Simulation summary

| Compound | Symmetry | System | Method | Remark | Result |
|---|---|---|---|---|---|
| pristine platinum (111) surface | - | one impact of a neutral 6.8 eV Xe atom, θi = 45° from the normal, impact parameters b1 = 0.92 Å and b2 = 1.05 Å (both top-layer Pt), Ts = 0 K | r²SCAN molecular dynamics | not checked against measurements; one trajectory, not a mean | Xe kinetic energy after reflection 3.37 eV; energy ratio E1/E0 of the scattered Xe projectile 49.5 %; exit angle of the scattered Xe from the surface normal 47 degrees; angle between the incident and final velocities of the scattered Xe 88 degrees |
| free-standing α-Al2O3(01-12) slab (corundum, R-3c) with 8 cation layers | - | orientation given for a 4.8 × 4.8 × 13.0 Å bulk cell, each surface carrying 2 adsorbed HF per 24 Å² | r²SCAN+rVV10 | not checked against measurements | CN_eff (cation layer 1 from the surface, two-face average) 5.2; CN_eff (cation layer 2 from the surface, two-face average) 5.8; CN_eff (cation layer 3 from the surface, two-face average) 5.8; CN_eff (cation layer 4 from the surface, two-face average) 5.8 |
| Pca2_1 HfO2 (011) slab in vacuum (8 cation layers) | - | polarization along c, NH substituted for O on both surfaces, 1 per surface per 37 Å² cell | LDA on r²SCAN+rVV10 geometries | not checked against measurements | ΔE_bulk of the parent phase relative to the m-phase (P21/c) 48.6 meV per cation |
| ZnInGaO4 | R3m | oxygen monovacancy (V_O), ordered crystal model, uncharged defect, O site in a 1 Ga/3 Zn coordination shell | PBEsol (partly with r²SCAN force constants) + T-matrix | not checked against measurements; the real, disordered material conducts heat much less well; a lower structure may have been missed; this charge state may not be the stable one | phonon frequency at the scattering resonance 1.9 THz |
| splitting of surface-bound Ta(HCl)NCl2 into surface-bound TaNCl2 and HCl on the nitrogen-terminated (10-11) face of the epsilon phase of TaN | - | - | optB88-vdW//rev-vdW-DF2 | the same calculation in rev-vdW-DF2 missed its lab check; freeing the products takes more than this barrier; no saddle was found on the path; a reactant or product has no intact minimum | ΔE_max of the proposed path vs. adsorbed reactant 0.00 eV |
| CH3C(O)CHCCH2 adsorbed on Al/Sc-terminated Al3Sc(111) | - | - | rev-vdW-DF2 | this method missed its lab check on binding energies | harmonic ΔG_ads at 200 °C, 10 Pa -1.76 eV; harmonic ΔG_ads at 300 °C, 10 Pa -1.45 eV; harmonic ΔG_ads at 400 °C, 10 Pa -1.14 eV |
| gas-phase abstraction Pt(acac)2 + H → Pt(CH3C(O)CHC(CH2)O)(acac) + H2 | - | acac: acetylacetonate | transition-state theory with Eckart tunneling on r²SCAN-D4//ωB97X-D3(BJ) | not checked against measurements | base-10 logarithm of the limiting high-pressure rate constant k∞ in cm³ molecule⁻¹ s⁻¹ at 100 °C -10.3; base-10 logarithm of the limiting high-pressure rate constant k∞ in cm³ molecule⁻¹ s⁻¹ at 200 °C -10.2; base-10 logarithm of the limiting high-pressure rate constant k∞ in cm³ molecule⁻¹ s⁻¹ at 300 °C -10.2; base-10 logarithm of the limiting high-pressure rate constant k∞ in cm³ molecule⁻¹ s⁻¹ at 400 °C -10.1 |
| D1a WNi4 | - | - | r²SCAN + Boltzmann transport with electron-phonon scattering | this method missed its lab check | a-axis phonon-limited resistivity at 295 K 32.5 micro-ohm cm; phonon-limited electrical resistivity along c at 295 K 18.4 micro-ohm cm; phonon-limited electrical resistivity at 295 K from the direction-averaged conductivity 25.9 micro-ohm cm; λ_mfp at 295 K, from ρλ/ρe-ph 4.65 nm |
| amorphous SiO2 surface with 4.1 OH groups per nm² | - | band of the O-H stretch of OH bonded to Si (2 modes per cell) at the reacting site before the step O-H* + HfCl4 → O-HfCl3* + HCl, lateral cell size 1.5 nm² | DFT-PBEsol | one small patch, and a learned potential made the glass | mean internuclear distance r of the bonds taking part in the stretch 0.970 angstrom |
| clean (110) surface of molybdenum | - | reaction [C5H14NSi]* + Ru(EtCp)2 → EtCp* + [C5H14NSi]Ru(EtCp)* (Ru(EtCp)2 = bis(ethylcyclopentadienyl)ruthenium) at a full inhibitor layer of (dimethylamino)trimethylsilane (bound by SiMe3(NMe2) → SiC5H14N* + ½ H2; 2.0 per nm²), supercell area 1.54 nm², p_gas = 10 Pa | transition-state theory on rev-vdW-DF2//r²SCAN+rVV10 | not checked against measurements; from a constrained structure, not a true saddle; the final products' energy is unknown; with estimated vibrations | log10 of the site-normalized net reaction rate in s⁻¹ at 150 °C, with competing channels neglected -44.8; log10 of the site-normalized net reaction rate in s⁻¹ at 250 °C, with competing channels neglected -36.5; log10 of the site-normalized net reaction rate in s⁻¹ at 350 °C, with competing channels neglected -30.8 |
| GaN | F-43m | 1/2[1-10](111) slip, cut through the narrowly spaced double layer, i.e. the glide set | HSE06 on r²SCAN geometries | not checked against measurements; the cell has little or no gap | unstable SFE with both in-plane and out-of-plane relaxation 1853 mJ/m² |
| Cl-covered Ge(110) | - | neutral C atom on Ge's site, 1.36 nm² cell | r²SCAN+rVV10 | includes the strain of a crowded layer | mean C–host bond length with C in the top atomic layer 2.04 angstrom; bond length averaged over all bonds from a second-atomic-layer C atom to the host lattice 2.06 angstrom; mean C–host bond distance with C in the 3rd atomic layer 2.08 angstrom; mean length of the C atom's bonds to the host (in the fourth atomic layer) 2.09 Å; mean C-host bond distance (C in the 6th atomic layer) 2.10 angstrom |
| AlN | P63mc | ordered alloy with iron at a site fraction x = 1/8 on the aluminum sublattice, wurtzite-type, uncharged Al7FeN8 cell in space group P3m1, under pure shear stress along [-12-10] on (10-10), remaining stresses relaxed | DFT (r2SCAN) | - | elastic strain energy per atom at a shear strain of 21% 151.8 meV/atom; elastic strain energy per atom at a shear strain of 22.9% 175.4 meV/atom; elastic strain energy per atom at a shear strain of 24.5% 194.3 meV/atom; elastic strain energy per atom at a shear strain of 26.2% 215.3 meV/atom; elastic strain energy per atom at a shear strain of 28% 235.4 meV/atom |
| Y-substituted wurtzite GaN (16.7% cation-site substitution) | - | fully relaxed, single Ga40Y8N48 SQS | r²SCAN+rVV10 | - | mean Born effective charge of gallium at right angles to the c axis 2.67 e; mean Z*zz of Ga (z ∥ c) 2.77 e; mean Born effective charge of yttrium at right angles to the c axis 3.22 e; mean Z*zz of Y (z ∥ c) 3.49 e; mean Born effective charge of nitrogen at right angles to the c axis -2.76 e; mean Z*zz of N (z ∥ c) -2.89 e |
| elementary step SiI3OCH3* + * → CH3O* + SiI3* on Si-terminated TaSi2(10-12) | - | - | harmonic transition-state theory on RPBE//rev-vdW-DF2 | the path may rise further; only an estimate, as no saddle converged; further bonds break past the saddle; the reactant is unbound in this method, so this means little | log10 of the forward rate constant in s⁻¹ at 200 °C 6.5; log10 of the forward rate constant in s⁻¹ at 300 °C 7.4; log10 of the forward rate constant in s⁻¹ at 400 °C 8.1 |
| HF2⁻ attack on Ge(SiH3)2F–H (molecular model of SiGe) in water with rupture of the Ge–H bond | - | 3 extra explicit H2O, [etchant] = 1 M, direct route, no adduct | ωB97M-V/C-PCM//B3LYP-D4 | this method missed its lab check | free energy of the pre-reaction complex with respect to the isolated reactants at 25 °C 14.1 kJ/mol; Gibbs energy of the transition state relative to the separated reactants (2 Ge-F bonds form, Ge-H breaks and H transfer, 25 °C) 123.1 kJ/mol; Gibbs free energy of the product complex relative to the separated reactants at 25 °C -10.3 kJ/mol |
| the reaction AlH(CH3)2* → AlH(CH3)* + CH3* on Al-terminated θ-CuAl2(001) precovered with 6.8 CH3 per nm² | - | 1.46 nm² cell | r²SCAN+rVV10//rev-vdW-DF2 | this method puts whole depositions too far uphill; the surface itself rearranges; the layer rearranges into a higher form than its reference, and a lower one may exist | reaction energy with each species adsorbed separately 0.24 eV |
| *CH3CH2O → *CH3CHO + *H over Ru(0001) | - | - | RPBE//rev-vdW-DF2 | - | Ea from the adsorbed reactant 0.87 eV |
| β-Si3N4 | P63/m | Ag in an interstitial position, spin state with total moment 0 μB for defect charge +1 and 1 μB for defect charge 0 | DFT (r2SCAN) | from an extrapolated curve; such barriers missed their lab check, and real ones can be far lower | classical e⁻ capture barrier (CCD curve crossing, q_initial = +1) 0.06 eV |
| amorphous In-Ga-Zn oxide (In:Ga:Zn = 2:1:3) | - | Zn atom (bonded to 4 O; 2.70 Å from the defect) at an O vacancy holding one H (charge -1; as H on metal; the missing O was bonded to 1 In, 2 Ga and 1 Zn; nearest metals Ga at 1.3 Å, In at 1.7 Å, Zn at 2.7 Å, Ga at 3.1 Å and Zn at 3.3 Å) | DFT (r2SCAN) | such values missed their lab check; a learned potential made the glass; metals trap two of the electrons, and in HSE06 such forms are almost never as stable as charge +1 | ⁶⁷Zn C_Q 29.5 MHz; EFG asymmetry parameter η 0.63 |
| antiferrodistortive SrTiO3 | - | vacant Ti site, charge -4, atom: O with 1 Ti at 1.78 Å and 4 Sr at 2.58 to 2.66 Å, 2.1 Å from the defect | HSE06 ΔSCF on r²SCAN geometries | such values missed their lab check | O 1s BE shift referenced to the same crystallographic site in the pristine host -0.56 eV; ΔEB(O 1s) relative to the perfect-crystal O site average -0.56 eV |
| gas-phase reaction MnCp(vtms)(CO)2 → MnCp(vtms)(CO) + CO | - | vtms: vinyltrimethylsilane | a collision-limit estimate on PBE0-D3(BJ) | not checked against measurements; the functionals disagree widely | log10 of the upper limit to the high-pressure-limit rate constant (s⁻¹) at 200 °C 4.3; log10 of the upper limit to the high-pressure-limit rate constant (s⁻¹) at 300 °C 6.9; log10 of the upper limit to the high-pressure-limit rate constant (s⁻¹) at 400 °C 8.6 |
| polar orthorhombic (Pca21) HfO2 with Lu on 18.8% of the cation sites and compensating vacancies on 4.69% of the O sites | - | stress-free, one quasi-random Hf26Lu6O61 cell, lowest unconstrained path found for polarization reversal in 32 formula units | r²SCAN+rVV10 | the polar phase is strongly distorted; a more distorted form of the stress-free polar phase is lower | transition-state cell volume normalized per cation site 33.89 Å3; calculated bandgap energy (at the transition state) 4.2 eV |
| reaction HMe-amd* → Me-amd* + H* on Ru/Si-terminated CsCl-type RuSi(110) | - | HMe-amd: N,N'-dimethylacetamidine, Me-amd: N,N'-dimethylacetamidinate | optB88-vdW//rev-vdW-DF2 | the same calculation in rev-vdW-DF2 missed its lab check | Ea from the adsorbed reactant 0.58 eV; TS energy vs. gas-phase reactant -0.77 eV |